We ran r²SCAN on Gd-Ta co-doped m-ZrO₂ (P21/c), 3.12 cat% Gd and 3.12 cat% Ta (σ = 0, single SQS configuration, Zr₃₀GdTaO₆₄) (remark: not checked against measurements) and found that its tr(ε∞)/3 is 4.86. We ran PBEsol on Sn-doped polar orthorhombic HfO₂ (Pca2₁) with Sn on 18.8% of cation sites (σ = 0, single SQS configuration, Hf₂₆Sn₆O₆₄) (remark: not checked against measurements) and found that its tr(ε∞)/3 is 5.14. We ran HSE06 on polar orthorhombic (Pca21) HfO2 with Te on 6.25% of the cation sites (stress-free, one quasi-random Hf30Te2O64 cell) (remark: not checked against measurements) and found that its tr(ε∞)/3 is 4.53. We ran r2SCAN+rVV10 on the tetragonal (P42/nmc) phase of ZrO₂ doped with Yb on 12.5% of cation sites, with 3.12% of the O sites vacant for charge compensation (σ = 0, single SQS configuration, Zr₂₈Yb₄O₆₂) (remark: not checked against measurements) and found that its tr(ε∞)/3 is 4.96. When the tetragonal (P42/nmc) phase of Hf₀.₅Zr₀.₅O₂ doped with Ga on 6.25% of cation sites, with 1.56% of the O sites vacant for charge compensation (εxx = εyy = +2% referred to the polar phase's (111) plane, this phase's own lowest-energy orientation, one SQS realization, Hf₁₅Zr₁₅Ga₂O₆₃) is calculated with PBEsol (remark: not checked against measurements; the tetragonal cell is distorted, and is tetragonal only on average), the tr(ε∞)/3 is 5.23. When t-phase ZrO₂ (space group P42/nmc) with 18.8 cation% Sn (σ = 0, single SQS configuration, Zr₂₆Sn₆O₆₄) is calculated with PBEsol (remark: not checked against measurements), the tr(ε∞)/3 is 5.45. When polar orthorhombic (Pca21) ZrO2 with Zn on 9.38% of the cation sites and compensating vacancies on 4.69% of the O sites (stress-free, one quasi-random Zr29Zn3O61 cell) is calculated with r²SCAN (remark: not checked against measurements), the tr(ε∞)/3 is 4.89. When monoclinic (P21/c) Hf0.5Zr0.5O2 with Te on 3.12% of the cation sites (stress-free, one quasi-random Zr16Hf15TeO64 cell) is calculated with r²SCAN (remark: not checked against measurements), the tr(ε∞)/3 is 4.76. When polar orthorhombic (Pca21) HfO2 with V on 6.25% of the cation sites and N on 3.12% of the anion sites (stress-free, one quasi-random Hf30V2O62N2 cell) is calculated with PBEsol (remark: not checked against measurements), the tr(ε∞)/3 is 5.40. We ran r²SCAN on tetragonal (P42/nmc) ZrO2 with Al on 3.12% of the cation sites, Y on 3.12% of the cation sites and compensating vacancies on 1.56% of the O sites (stress-free, one quasi-random Zr30AlYO63 cell) (remark: not checked against measurements) and found that its tr(ε∞)/3 is 4.97. We ran PBEsol on tetragonal (P42/nmc) ZrO₂ with uncompensated O vacancies on 1.56% of the O sites (epitaxially matched to polar-phase (111) at +2% in-plane biaxial strain, oriented to minimize its own energy, Zr₃₂O₆₃ cell) (remark: not checked against measurements) and found that its tr(ε∞)/3 is 5.76. When (Gd, Ta)-codoped t-Hf₀.₅Zr₀.₅O₂ (P42/nmc) with dopants on 12.5% and 12.5% of cation sites, respectively (σ = 0, single SQS configuration, Hf₁₂Zr₁₂Gd₄Ta₄O₆₄) is calculated with r²SCAN (remark: not checked against measurements; the tetragonal cell is distorted, and is tetragonal only on average), the tr(ε∞)/3 is 4.88.